| formula | space group | functional | elastic Debye temperature [K] |
|---|---|---|---|
| WCo2Zn | #123 | GGA-PBEsol | 431.0 |